Relaxed structures from a DFT study of one NO molecule in organosilicate glass (SiCOH) with one methyl group to each Si (modelled as Si22C22O33H66)

They can include metastable forms, forms that only their symmetry keeps from distorting, and reference structures, such as a clean host or a free molecule. Many lattices were held, and may come from another functional. Learned potentials proposed many of the starting structures, and made any amorphous part.

A cell of the film with one added NO (22 C, 66 H, 1 N, 34 O and 22 Si atoms, net moment 1 μB), relaxed in r2SCAN+rVV10:
145
Lattice="11.8319 -0.1017 0.5703 -0.1065 12.2159 -0.0664 0.5727 -0.072 11.2829" pbc="T T T"
H 1.589 7.698 0.239
H 5.952 5.278 0.296
Si 1.659 0.938 0.431
H 2.558 6.229 0.483
O 5.127 1.817 0.667
H 8.267 4.111 0.796
O 1.275 11.611 0.801
H 11.151 1.487 0.943
O 11.517 5.094 0.904
H 4.704 6.378 0.887
C 1.864 6.925 0.962
Si 7.27 11.216 1.124
C 5.319 5.514 1.157
H 4.654 4.664 1.348
O 7.192 9.606 1.34
H 9.715 11.439 1.338
Si 0.391 6.008 1.564
Si 8.172 8.345 1.623
H 8.99 0.764 1.71
H 3.323 9.553 1.699
O 2.053 1.808 1.751
H 2.391 7.395 1.796
O 0.064 9.484 1.761
C 8.838 11.9 1.803
O 5.971 11.901 1.861
Si 5.58 1.222 2.102
Si 1.15 10.646 2.108
O 7.322 7.159 2.28
H 9.779 3.172 2.572
Si 6.336 5.923 2.63
C 2.814 10 2.56
O 6.789 2.1 2.683
O 0.849 4.925 2.686
O 9.327 8.822 2.654
O 11.125 6.902 2.802
H 3.448 10.821 2.919
H 8.9 11.711 2.88
O 4.291 1.279 3.095
O 7.257 4.682 3.104
Si 2.827 1.986 3.153
Si 10.828 8.459 3.161
H 2.763 9.256 3.363
O 0.518 11.492 3.356
O 2.986 3.563 3.483
C 9.383 2.921 3.563
H 5.956 9.821 3.62
Si 7.553 3.179 3.652
H 9.665 1.889 3.789
Si 1.904 4.727 3.901
O 5.41 6.362 3.889
O 2.771 6.091 4.113
O 1.963 1.336 4.348
H 9.888 3.58 4.28
H 7.011 8.653 4.424
C 6.392 9.54 4.583
H 0.169 8.97 4.708
Si 1.02 0.077 4.777
Si 4.148 6.504 4.89
H 7.044 10.358 4.91
C 10.957 8.751 4.972
H 0.32 3.39 5.189
H 5.777 3.032 5.334
O 4.02 8.075 5.304
H 10.425 9.664 5.258
C 6.869 2.961 5.359
C 0.963 4.247 5.41
H 10.534 7.918 5.539
H 10.706 1.196 5.604
H 0.325 5.074 5.744
O 1.77 11.348 5.715
H 4.136 1.324 5.838
H 7.123 1.972 5.76
Si 5.074 9.222 5.816
H 7.244 3.715 6.058
O 4.257 10.582 6.096
C 11.344 0.557 6.221
H 1.622 3.964 6.236
H 4.269 4.39 6.17
H 8.319 7.627 6.237
C 4.357 5.458 6.397
H 9.125 6.052 6.356
H 7.36 6.157 6.389
H 10.64 11.92 6.494
N 1.355 7.384 6.594
C 8.279 6.647 6.723
Si 3.062 11.492 6.724
C 3.795 1.018 6.83
H 5.328 5.617 6.875
H 11.632 1.131 7.109
H 3.585 5.709 7.13
H 7.159 11.608 7.087
H 3.032 1.729 7.167
O 0.893 8.284 7.171
O 5.74 8.697 7.203
H 9.669 3.365 7.342
H 4.648 1.075 7.514
H 8.414 10.612 7.847
H 8.593 0.163 8.04
C 7.811 11.521 7.965
H 8.276 2.533 8.055
H 1.646 5.372 8.101
C 9.284 2.909 8.262
H 2.207 9.857 8.373
C 2.584 10.883 8.4
H 9.921 2.05 8.499
Si 8.361 6.829 8.557
H 4.448 3.111 8.677
Si 5.806 8.568 8.819
H 1.792 11.509 8.826
O 9.748 7.601 8.927
H 3.4 8.028 9.084
H 3.432 10.922 9.09
H 1.901 3.999 9.18
C 1.727 5.079 9.152
O 7.137 7.707 9.156
O 8.313 5.377 9.292
H 11.567 9.97 9.296
H 4.455 6.627 9.369
H 5.966 3.553 9.474
C 4.35 7.706 9.521
O 5.924 10.045 9.492
Si 6.792 11.42 9.495
O 5.863 0.457 9.632
C 4.956 3.162 9.644
H 2.602 5.579 9.572
Si 9.273 4.104 9.674
O 10.8 4.641 9.884
C 11.029 9.786 10.231
H 4.427 3.891 10.267
Si 10.486 8.033 10.315
H 10.162 10.456 10.256
Si 5 1.531 10.494
O 11.767 7.042 10.517
H 12.257 0.894 10.62
Si 12.01 5.428 10.603
H 4.301 7.89 10.597
O 3.502 0.927 10.697
H 0.854 2.611 10.664
O 7.75 11.461 10.811
C 0.719 1.562 10.94
H 11.696 10.04 11.062
H 7.671 3.011 11.239
C 8.714 3.335 11.249
H 9.334 2.456 11.462
O 9.43 7.767 11.531

A cell of the film with one added NO (22 C, 66 H, 1 N, 34 O and 22 Si atoms, net moment 1 μB), relaxed in r2SCAN+rVV10:
145
Lattice="11.8319 -0.1017 0.5703 -0.1065 12.2159 -0.0664 0.5727 -0.072 11.2829" pbc="T T T"
H 1.585 7.699 0.245
H 5.957 5.291 0.284
Si 1.659 0.94 0.426
H 2.551 6.229 0.49
O 5.123 1.815 0.662
H 8.265 4.082 0.79
O 1.277 11.613 0.801
H 11.148 1.473 0.94
O 11.509 5.096 0.918
H 4.703 6.381 0.883
C 1.858 6.927 0.969
C 5.321 5.517 1.146
Si 7.265 11.217 1.12
H 4.66 4.663 1.328
O 7.188 9.607 1.33
H 9.71 11.443 1.343
Si 0.385 6.014 1.575
Si 8.164 8.344 1.623
H 8.98 0.767 1.709
O 2.057 1.816 1.741
H 3.318 9.551 1.707
H 2.387 7.397 1.802
O 0.058 9.491 1.763
C 8.83 11.903 1.804
O 5.964 11.899 1.856
Si 5.577 1.221 2.096
Si 1.147 10.65 2.109
O 7.308 7.167 2.289
H 9.787 3.148 2.577
Si 6.337 5.915 2.624
O 9.322 8.826 2.648
C 2.809 10.002 2.566
O 6.789 2.096 2.676
O 0.842 4.932 2.699
O 11.122 6.911 2.813
H 3.445 10.822 2.923
H 8.887 11.716 2.881
O 4.29 1.284 3.091
Si 2.827 1.995 3.145
O 7.275 4.677 3.074
Si 10.821 8.469 3.164
H 2.755 9.261 3.371
O 0.514 11.502 3.352
O 2.987 3.572 3.474
C 9.384 2.909 3.567
Si 7.555 3.179 3.641
H 6.005 9.837 3.635
H 9.662 1.878 3.807
Si 1.904 4.73 3.907
O 5.411 6.318 3.894
O 2.766 6.096 4.126
O 1.96 1.347 4.339
H 9.886 3.574 4.281
H 7.046 8.651 4.432
C 6.433 9.541 4.597
Si 1.031 0.079 4.773
Si 4.151 6.503 4.891
H 7.088 10.35 4.938
C 10.937 8.774 4.975
H 0.337 3.366 5.18
H 10.401 9.689 5.247
C 6.857 2.983 5.346
H 5.766 3.071 5.313
O 4.05 8.081 5.278
H 11.977 8.894 5.292
C 0.966 4.23 5.413
H 10.508 7.945 5.544
H 10.714 1.185 5.636
O 1.802 11.347 5.688
H 4.161 1.326 5.817
H 7.094 1.994 5.756
H 0.315 5.042 5.751
Si 5.099 9.219 5.812
H 7.238 3.738 6.04
O 4.287 10.582 6.092
C 11.365 0.548 6.242
H 1.626 3.947 6.239
H 4.249 4.409 6.204
H 8.315 7.627 6.245
C 4.342 5.479 6.416
H 9.12 6.052 6.36
H 7.355 6.157 6.398
O 1.22 7.302 6.512
H 10.671 11.907 6.521
C 8.276 6.646 6.73
Si 3.087 11.495 6.705
C 3.818 1.021 6.81
H 5.311 5.639 6.9
H 11.663 1.121 7.127
H 3.054 1.733 7.144
H 3.567 5.747 7.14
H 7.166 11.618 7.083
N 0.903 8.169 7.223
O 5.742 8.681 7.206
H 9.676 3.383 7.333
H 4.67 1.08 7.495
H 8.421 10.622 7.842
H 8.598 0.173 8.039
H 8.283 2.543 8.035
C 7.816 11.529 7.961
H 1.634 5.34 8.11
C 9.29 2.917 8.247
H 2.206 9.861 8.334
C 2.587 10.885 8.375
H 9.928 2.057 8.476
Si 8.36 6.827 8.563
H 4.447 3.112 8.671
Si 5.808 8.567 8.822
H 1.792 11.511 8.794
O 9.748 7.602 8.93
H 3.401 8.039 9.096
H 3.427 10.915 9.077
H 1.92 4 9.224
C 1.728 5.077 9.168
O 7.136 7.703 9.166
O 8.318 5.375 9.299
H 11.572 9.964 9.321
H 4.451 6.636 9.394
H 5.964 3.553 9.469
C 4.35 7.717 9.535
O 5.93 10.049 9.483
Si 6.795 11.425 9.489
O 5.862 0.46 9.624
C 4.954 3.163 9.638
H 2.596 5.601 9.571
Si 9.275 4.098 9.671
O 10.802 4.631 9.894
H 4.425 3.892 10.261
Si 10.481 8.029 10.324
C 11.025 9.782 10.25
H 10.158 10.453 10.268
Si 4.998 1.531 10.487
O 11.76 7.037 10.523
H 12.257 0.896 10.613
Si 12.008 5.423 10.615
H 4.303 7.912 10.609
O 3.5 0.925 10.688
H 0.843 2.611 10.669
O 7.748 11.466 10.807
C 0.716 1.56 10.937
H 11.684 10.034 11.088
H 7.667 2.994 11.224
C 8.711 3.314 11.237
H 9.327 2.43 11.443
O 9.42 7.754 11.534

A cell of the film with one added NO (22 C, 66 H, 1 N, 34 O and 22 Si atoms, net moment 1 μB), relaxed in r2SCAN+rVV10:
145
Lattice="11.8319 -0.1017 0.5703 -0.1065 12.2159 -0.0664 0.5727 -0.072 11.2829" pbc="T T T"
H 1.663 7.802 0.344
H 7.838 3.606 0.374
Si 1.741 0.931 0.519
H 2.645 6.338 0.56
O 5.184 1.994 0.737
H 11.338 1.775 0.829
H 4.777 6.396 0.75
O 1.119 11.631 0.758
O 11.647 5.177 0.894
C 5.482 5.575 0.915
H 4.921 4.636 0.963
C 1.938 7.015 1.052
Si 7.311 11.302 1.177
H 9.755 11.437 1.436
O 7.195 9.719 1.501
H 9.106 0.822 1.628
Si 0.469 6.058 1.598
H 3.248 9.709 1.721
Si 8.121 8.418 1.751
C 8.892 11.983 1.827
O 2.127 1.659 1.925
H 2.457 7.471 1.899
O 6.004 12.016 1.853
Si 5.679 1.347 2.138
Si 1.039 10.719 2.107
H 9.976 3.144 2.343
O 7.184 7.292 2.393
O 11.832 9.405 2.371
Si 6.426 5.863 2.463
C 2.723 10.138 2.58
O 6.96 2.149 2.667
O 7.552 4.723 2.703
O 0.913 4.931 2.684
O 11.162 6.902 2.843
O 9.3 8.789 2.796
H 3.336 10.97 2.95
H 8.92 11.905 2.92
O 4.453 1.399 3.198
Si 10.827 8.444 3.232
Si 2.917 1.902 3.311
O 0.383 11.621 3.303
C 9.615 2.981 3.365
H 2.699 9.384 3.374
Si 7.798 3.304 3.47
H 9.892 1.969 3.671
O 2.913 3.479 3.654
O 5.46 5.846 3.767
Si 1.908 4.731 3.948
H 10.153 3.695 4.001
H 6.184 10.464 4.035
O 2.838 6.06 4.118
O 2.188 1.09 4.505
H 0.253 8.884 4.739
H 7.244 9.195 4.664
Si 0.97 0.037 4.787
Si 4.307 6.369 4.771
O 4.425 7.98 4.905
C 6.504 9.951 4.948
C 11.028 8.702 5.041
C 7.131 3.33 5.196
H 6.041 3.423 5.165
H 10.537 9.623 5.373
C 0.919 4.421 5.467
H 10.972 1.587 5.615
H 10.603 7.867 5.604
H 6.989 10.686 5.6
H 7.371 2.389 5.705
O 1.395 11.063 5.674
H 7.531 4.155 5.792
H 0.362 5.319 5.76
Si 5.055 9.198 5.784
H 12.028 3.517 5.869
O 3.899 10.325 5.981
H 1.908 8.026 6.149
C 11.384 0.752 6.185
H 1.554 4.125 6.307
H 4.229 4.441 6.295
H 9.087 6.281 6.338
H 8.351 7.889 6.316
H 10.577 0.032 6.355
C 4.421 5.514 6.404
H 7.327 6.455 6.365
N 5.326 0.658 6.502
O 4.494 1.474 6.46
C 8.263 6.882 6.737
Si 2.434 10.371 6.721
H 5.398 5.631 6.88
H 9.966 4.146 7.085
H 3.672 5.921 7.091
C 1.856 8.638 7.057
H 11.7 1.128 7.164
O 5.434 8.562 7.238
H 7.907 0.23 7.303
H 0.824 8.612 7.422
H 8.767 2.899 7.455
C 9.65 3.418 7.838
H 2.487 8.161 7.815
H 10.453 2.683 7.938
H 1.514 5.802 8.045
H 8.91 11.277 7.972
H 2.619 0.254 8.084
C 8.374 -0.074 8.244
C 2.579 11.401 8.252
H 9.017 0.742 8.587
Si 8.303 6.958 8.58
H 4.197 2.933 8.738
H 3.546 11.248 8.743
Si 5.813 8.787 8.802
H 1.836 4.292 8.911
C 1.654 5.363 9.037
O 9.668 7.73 9.029
O 6.264 10.328 8.999
H 1.8 11.171 8.987
O 8.275 5.472 9.249
O 7.028 7.774 9.162
H 11.479 10.058 9.375
Si 7.022 11.681 9.45
H 5.615 3.7 9.476
Si 9.319 4.222 9.469
H 2.552 5.809 9.476
O 6.01 0.629 9.706
C 4.698 3.14 9.689
H 4.076 7.374 9.788
H 3.553 9.071 9.783
C 4.411 8.406 9.923
H 0.764 1.354 9.968
O 10.732 4.803 10.027
H 4.044 3.792 10.279
C 10.953 9.902 10.324
H 10.107 10.595 10.348
H 7.74 2.543 10.354
Si 10.4 8.152 10.425
Si 5.04 1.576 10.595
Si 11.995 5.589 10.635
O 11.701 7.196 10.636
C 8.646 3.039 10.71
H 1.286 2.845 10.791
O 3.665 0.762 10.901
C 0.994 1.802 10.941
H 9.391 2.259 10.913
O 7.807 11.445 10.851
H 4.746 8.508 10.961
H 11.642 10.153 11.137
H 6.722 5.462 11.33
O 9.345 7.859 11.635

A cell of the film with one added NO (22 C, 66 H, 1 N, 34 O and 22 Si atoms, net moment 1 μB), relaxed in r2SCAN+rVV10:
145
Lattice="11.8319 -0.1017 0.5703 -0.1065 12.2159 -0.0664 0.5727 -0.072 11.2829" pbc="T T T"
H 1.707 7.765 0.314
H 7.953 3.477 0.382
Si 1.777 0.979 0.456
H 2.687 6.306 0.566
O 5.224 1.961 0.671
O 1.148 11.674 0.666
H 4.817 6.387 0.8
H 11.382 1.866 0.877
O 11.681 5.135 0.925
C 1.978 6.993 1.04
C 5.496 5.567 1.055
H 4.908 4.65 1.172
Si 7.447 11.381 1.18
O 7.298 9.785 1.413
H 9.889 11.526 1.448
Si 0.499 6.059 1.604
H 3.279 9.726 1.582
Si 8.153 8.452 1.734
O 0.052 9.536 1.742
H 9.213 0.882 1.764
O 2.219 1.668 1.865
H 2.492 7.469 1.88
C 9.018 12.025 1.885
O 6.14 12.083 1.871
Si 1.088 10.757 2.014
Si 5.757 1.403 2.094
O 7.164 7.405 2.431
C 2.788 10.185 2.446
H 10.015 3.244 2.467
O 6.996 2.293 2.588
Si 6.431 5.969 2.586
O 0.922 4.97 2.735
O 11.194 6.938 2.796
O 9.348 8.835 2.759
H 3.412 11.035 2.753
O 7.57 4.856 2.887
H 9.055 11.863 2.968
O 4.535 1.451 3.161
Si 10.874 8.482 3.182
O 0.451 11.674 3.209
Si 2.992 1.938 3.253
H 2.794 9.464 3.27
C 9.616 3.06 3.472
Si 7.796 3.374 3.529
O 2.968 3.516 3.592
H 9.883 2.041 3.767
O 5.472 6.043 3.893
H 5.656 10.549 3.938
Si 1.944 4.732 3.971
H 10.129 3.759 4.144
O 2.842 6.074 4.194
O 2.267 1.115 4.446
H 6.956 9.492 4.5
Si 1.085 0.015 4.707
H 0.312 8.845 4.686
C 6.158 10.167 4.832
Si 4.272 6.45 4.894
C 11.085 8.733 4.989
O 4.265 8.059 5.12
C 7.064 3.261 5.224
H 5.978 3.381 5.164
H 0.278 3.515 5.289
H 10.651 9.682 5.318
H 6.62 11.015 5.349
C 0.988 4.323 5.487
H 10.603 7.925 5.547
O 1.592 10.978 5.453
H 11.021 1.454 5.657
H 7.264 2.279 5.666
H 0.419 5.194 5.834
H 7.457 4.027 5.898
Si 4.996 9.271 5.933
C 11.533 0.667 6.218
H 1.644 3.998 6.301
H 8.349 7.758 6.341
H 4.316 4.474 6.369
H 9.184 6.196 6.382
H 7.417 6.266 6.359
H 1.854 7.992 6.391
H 10.788 -0.089 6.487
O 5.095 0.84 6.481
N 4.275 1.666 6.455
C 4.431 5.556 6.5
O 3.857 10.251 6.544
C 8.314 6.746 6.758
Si 2.254 10.383 6.822
H 5.397 5.735 6.98
H 11.914 1.107 7.145
H 10.058 4.034 7.091
H 0.433 8.721 7.149
H 7.794 0.047 7.245
H 3.654 5.891 7.195
O 5.794 8.631 7.2
C 1.528 8.707 7.156
H 8.824 2.815 7.436
C 9.721 3.301 7.831
H 10.503 2.542 7.919
H 8.885 11.162 7.884
H 2.637 0.309 8.061
H 1.599 5.764 8.095
H 1.845 8.329 8.134
C 8.242 12.026 8.093
C 1.987 11.594 8.194
H 0.924 11.838 8.296
H 8.993 0.66 8.397
Si 8.326 6.815 8.603
H 4.319 2.954 8.663
Si 5.933 8.704 8.82
H 1.893 4.234 8.932
O 9.661 7.641 9.047
C 1.719 5.304 9.081
O 7.017 7.561 9.21
H 2.331 11.216 9.161
H 5.83 3.59 9.342
O 8.348 5.329 9.268
O 6.466 10.165 9.262
H 3.901 7.438 9.402
H 11.505 9.96 9.42
Si 9.403 4.09 9.472
H 2.612 5.729 9.547
Si 7.113 11.625 9.489
C 4.875 3.115 9.592
H 3.643 9.19 9.567
O 6.031 0.513 9.68
C 4.364 8.379 9.714
H 0.746 1.489 9.977
O 10.814 4.678 10.029
H 4.306 3.83 10.198
C 10.949 9.812 10.349
H 10.102 10.505 10.346
H 7.834 2.411 10.381
Si 10.4 8.063 10.437
Si 5.102 1.542 10.521
O 11.704 7.108 10.636
C 8.748 2.905 10.717
Si 12.037 5.511 10.653
O 3.671 0.82 10.794
H 1.327 2.934 10.838
H 4.571 8.312 10.787
H 9.49 2.122 10.914
O 7.975 11.618 10.867
C 1.016 1.894 10.957
H 11.616 10.068 11.178
H 6.752 5.36 11.492
O 9.353 7.773 11.655

A cell of the film with one added NO (22 C, 66 H, 1 N, 34 O and 22 Si atoms, net moment 1 μB), relaxed in r2SCAN+rVV10:
145
Lattice="11.8319 -0.1017 0.5703 -0.1065 12.2159 -0.0664 0.5727 -0.072 11.2829" pbc="T T T"
H 1.644 7.757 0.229
H 6.038 5.278 0.321
H 8.856 2.742 0.413
H 2.661 6.306 0.376
Si 1.71 0.929 0.474
H 9.615 0.055 0.685
O 5.229 1.796 0.687
O 11.673 5.056 0.744
H 11.336 1.863 0.839
H 4.826 6.474 0.777
H 8.336 4.368 0.877
C 1.948 6.948 0.9
O 1.148 11.658 0.882
C 5.36 5.583 1.123
Si 7.355 11.218 1.127
H 4.628 4.784 1.288
Si 0.49 5.967 1.435
O 7.335 9.636 1.49
C 8.982 12.001 1.539
O 2.133 1.807 1.78
H 2.462 7.382 1.763
Si 8.258 8.332 1.758
O 0.083 9.464 1.843
H 3.289 9.674 1.774
O 6.107 11.932 1.92
Si 5.678 1.241 2.14
H 9.636 11.324 2.099
H 8.954 0.699 2.19
Si 1.088 10.692 2.193
O 7.368 7.142 2.354
O 0.932 4.87 2.55
H 9.736 3.507 2.612
O 11.178 6.826 2.644
C 2.781 10.117 2.638
O 6.869 2.148 2.717
Si 6.269 5.994 2.667
O 9.395 8.733 2.847
H 3.402 10.95 2.989
O 4.382 1.309 3.125
Si 2.899 1.975 3.188
Si 10.93 8.328 3.213
O 7.025 4.723 3.316
H 2.75 9.373 3.442
O 0.413 11.515 3.44
O 3.004 3.553 3.542
H 5.572 9.48 3.455
C 9.383 3.203 3.602
Si 7.536 3.24 3.742
H 9.787 2.208 3.817
O 5.253 6.578 3.787
Si 1.873 4.703 3.859
O 2.67 6.095 4.146
H 9.817 3.905 4.325
O 2.049 1.269 4.359
H 6.951 8.92 4.408
C 6.084 9.586 4.414
H 6.44 10.618 4.477
H 0.494 8.27 4.636
N 8.623 11.941 4.587
Si 1.004 0.108 4.832
Si 4.065 6.521 4.883
C 11.262 8.368 5.023
O 9.074 10.938 4.968
C 0.828 4.243 5.303
H 5.891 2.636 5.477
C 6.97 2.821 5.457
H 10.686 7.598 5.542
O 3.885 8.031 5.462
H 11.025 9.335 5.473
H 11.969 3.337 5.606
H 10.736 1.323 5.678
H 7.464 1.906 5.805
Si 4.965 9.216 5.814
O 1.677 11.329 5.779
H 4.493 4.308 5.869
H 3.953 1.322 6.068
H 1.433 3.9 6.148
H 7.194 3.615 6.176
H 12.067 5.002 6.204
C 4.425 5.332 6.248
O 4.149 10.544 6.224
C 11.411 0.737 6.308
H 8.4 7.618 6.26
H 9.155 6.02 6.429
H 7.396 6.176 6.385
H 10.826 -0.059 6.779
H 5.364 5.566 6.758
C 8.313 6.644 6.753
Si 2.928 11.42 6.842
C 3.643 0.948 7.047
H 3.629 5.36 6.999
H 11.784 1.389 7.105
O 5.844 8.729 7.099
H 7.142 11.516 7.084
H 2.88 1.626 7.447
H 9.528 3.174 7.476
H 4.511 0.973 7.71
H 8.395 10.524 7.843
H 1.617 5.707 7.926
H 8.577 0.078 8.033
C 7.795 11.434 7.961
H 8.171 2.426 8.337
H 1.966 9.717 8.341
C 9.191 2.809 8.453
C 2.392 10.719 8.463
Si 8.326 6.826 8.589
H 9.837 1.971 8.737
H 1.788 4.121 8.695
H 3.377 7.922 8.67
Si 5.771 8.557 8.715
H 4.387 3.045 8.753
C 1.699 5.194 8.89
H 1.628 11.347 8.931
O 9.682 7.612 9.02
O 7.072 7.69 9.147
H 4.439 6.587 9.158
H 3.233 10.658 9.161
O 8.272 5.367 9.31
C 4.265 7.664 9.253
H 11.482 9.981 9.286
H 2.618 5.533 9.373
O 5.823 10.021 9.431
Si 6.76 11.351 9.481
O 5.918 0.455 9.631
H 5.836 3.598 9.609
C 4.862 3.111 9.735
Si 9.259 4.131 9.745
O 10.793 4.69 9.814
H 0.533 1.072 10.043
C 10.967 9.812 10.236
H 10.07 10.441 10.244
H 4.055 7.88 10.302
H 4.252 3.768 10.367
Si 10.479 8.049 10.371
Si 5.043 1.469 10.549
H 1.238 2.65 10.463
Si 12.045 5.464 10.475
O 11.784 7.078 10.494
O 3.605 0.749 10.812
O 7.689 11.308 10.81
C 0.908 1.689 10.868
H 11.628 10.127 11.05
C 8.783 3.508 11.409
H 7.749 3.156 11.458
O 9.517 7.775 11.659

A cell of the film with one added NO (22 C, 66 H, 1 N, 34 O and 22 Si atoms, net moment 1 μB), relaxed in r2SCAN+rVV10:
145
Lattice="11.8319 -0.1017 0.5703 -0.1065 12.2159 -0.0664 0.5727 -0.072 11.2829" pbc="T T T"
H 1.654 7.744 0.226
H 6.085 5.321 0.318
H 8.875 2.763 0.415
H 2.671 6.293 0.379
O 8.969 7.864 0.421
Si 1.715 0.921 0.467
H 9.574 0.129 0.627
O 5.23 1.804 0.688
O 11.677 5.049 0.728
H 11.35 1.868 0.814
H 4.845 6.482 0.787
H 8.354 4.386 0.887
C 1.954 6.935 0.898
O 1.139 11.653 0.873
C 5.397 5.597 1.121
Si 7.364 11.228 1.131
H 4.681 4.78 1.268
Si 0.491 5.956 1.423
O 7.367 9.657 1.537
C 8.985 12.044 1.495
O 2.132 1.797 1.776
H 2.464 7.369 1.764
Si 8.281 8.348 1.802
O 0.097 9.449 1.84
H 3.294 9.683 1.761
O 6.116 11.944 1.923
H 9.675 11.376 2.02
Si 5.678 1.249 2.141
H 8.956 0.724 2.171
Si 1.09 10.688 2.186
O 7.383 7.159 2.39
O 0.927 4.857 2.539
H 9.737 3.505 2.627
O 11.176 6.816 2.626
C 2.787 10.125 2.626
O 6.86 2.164 2.721
Si 6.283 6.005 2.679
O 9.416 8.738 2.901
H 3.407 10.962 2.972
O 4.379 1.304 3.125
Si 2.894 1.965 3.186
Si 10.957 8.311 3.223
O 7.035 4.735 3.339
H 2.763 9.383 3.432
H 5.522 9.484 3.441
O 0.409 11.504 3.434
O 2.998 3.544 3.54
C 9.38 3.189 3.612
H 9.771 2.184 3.807
Si 7.534 3.245 3.753
O 5.245 6.582 3.783
Si 1.865 4.693 3.851
O 2.663 6.085 4.138
H 9.824 3.871 4.347
O 2.042 1.258 4.355
H 6.914 8.955 4.393
C 6.035 9.605 4.397
H 6.374 10.643 4.452
O 8.703 11.751 4.536
H 0.569 8.166 4.598
Si 0.986 0.107 4.825
Si 4.056 6.516 4.877
C 11.343 8.317 5.023
N 9.034 10.79 5.108
C 0.817 4.236 5.294
H 5.891 2.627 5.488
C 6.97 2.808 5.464
H 10.746 7.566 5.55
O 3.861 8.026 5.454
H 11.164 9.286 5.494
H 10.712 1.32 5.636
H 11.962 3.328 5.597
H 7.463 1.887 5.798
Si 4.934 9.218 5.805
O 1.643 11.334 5.791
H 4.496 4.306 5.862
H 3.93 1.317 6.082
H 1.42 3.899 6.142
H 7.2 3.592 6.192
H 12.052 4.995 6.189
C 4.426 5.33 6.24
O 4.11 10.534 6.233
C 11.382 0.742 6.278
H 8.437 7.642 6.276
H 7.421 6.205 6.386
H 9.18 6.039 6.456
H 10.796 -0.054 6.748
H 5.368 5.569 6.743
C 8.337 6.668 6.767
Si 2.896 11.417 6.853
H 3.635 5.356 6.997
C 3.617 0.941 7.06
H 11.743 1.402 7.074
O 5.828 8.726 7.079
H 7.172 11.506 7.087
H 2.856 1.622 7.461
H 9.503 3.19 7.481
H 4.485 0.963 7.725
H 1.609 5.727 7.91
H 8.41 10.511 7.872
C 7.812 11.426 7.973
H 8.598 0.067 8.053
H 8.156 2.438 8.354
H 1.935 9.714 8.354
C 9.174 2.827 8.461
C 2.363 10.715 8.474
Si 8.322 6.848 8.604
H 9.826 1.992 8.742
H 1.773 4.135 8.668
H 3.362 7.92 8.66
Si 5.753 8.565 8.696
H 4.377 3.042 8.756
C 1.692 5.208 8.871
H 1.603 11.343 8.948
H 4.433 6.59 9.144
O 9.669 7.635 9.06
O 7.059 7.712 9.141
C 4.253 7.666 9.24
H 3.209 10.652 9.166
O 8.26 5.387 9.324
H 11.467 9.998 9.3
H 2.614 5.537 9.353
O 5.795 10.036 9.4
Si 6.755 11.348 9.478
O 5.936 0.467 9.631
H 5.817 3.607 9.619
C 4.847 3.109 9.74
Si 9.251 4.152 9.75
O 10.785 4.713 9.802
H 0.556 1.08 10.02
H 4.046 7.88 10.29
C 10.967 9.828 10.258
H 10.067 10.453 10.276
H 4.229 3.758 10.372
Si 10.484 8.066 10.4
H 1.266 2.652 10.453
Si 12.043 5.476 10.465
O 11.787 7.09 10.502
Si 5.047 1.468 10.55
O 3.618 0.73 10.816
O 7.668 11.27 10.815
C 0.926 1.691 10.85
H 11.638 10.149 11.062
C 8.794 3.527 11.419
H 7.762 3.172 11.479
